Computed values

Calculations on the gas-phase dissociation BH3(SMe2) → BH3 + Me2S with ωB97M-V//ωB97X-D3(BJ) (remark: not checked against measurements) yield a bond dissociation energy at 0 K of 1.05 eV.
With PBE0-D3(BJ)//ωB97X-D3(BJ), we obtain for the gas-phase dissociation (SiMe2OMe)2O → CH3Si(O)(CH3)OSi(CH3)2OCH3 + CH3 (parent molecule: 1,3-dimethoxytetramethyldisiloxane) (remark: not checked against measurements) a bond dissociation energy at 0 K of 3.85 eV.
Calculations on the gas-phase dissociation AlMe2(CF3) → AlMe(CF3) + CH3 with ωB97M-V//ωB97X-D3(BJ) (remark: not checked against measurements) yield a bond dissociation energy at 0 K of 3.67 eV.
Calculations on the gas-phase dissociation NiF(dmap) → Ni(dmap) + F (dmap: 1-dimethylamino-2-propoxo) with PBE0-D3(BJ)//ωB97X-D3(BJ) (remark: not checked against measurements) yield a bond dissociation energy at 0 K of 5.27 eV.
With CCSD(T)//ωB97X-D3(BJ), we obtain for the dissociation of InCl(NH<sub>2</sub>) into In(NH<sub>2</sub>) and Cl in the gas phase (remark: not checked against measurements) a bond dissociation energy at 0 K of 2.18 eV.
Calculations on the dissociation of ZrCl(OH)<sub>2</sub> into Zr(OH)<sub>2</sub> and Cl in the gas phase with B2GP-PLYP-D3(BJ)//ωB97X-D3(BJ) (remark: not checked against measurements; a ground state's spin is unsure) yield a bond dissociation energy at 0 K of 5.49 eV.
Calculations on the gas-phase dissociation EtCOMe → CH3C(O)CH2 + CH3 (parent molecule: 2-butanone) with B2GP-PLYP-D3(BJ)//ωB97X-D3(BJ) (remark: not checked against measurements) yield a bond dissociation energy at 0 K of 3.51 eV.
Calculations on the gas-phase dissociation AlMe2(GeH3) → AlMe(GeH3) + CH3 with ωB97M-V//ωB97X-D3(BJ) (remark: not checked against measurements) yield a bond dissociation energy at 0 K of 3.54 eV.